DFT results

With r2SCAN+rVV10, we obtain for ordered Mg0.5Cd0.5Se (010) (Cm) (10.6 Å thick) an E_vac − E_VBM of 6.25 eV. With PBEsol, we obtain for intermetallic CoPd2Ni (R3m) a net magnetic moment μ of 0.80 μ_B/atom.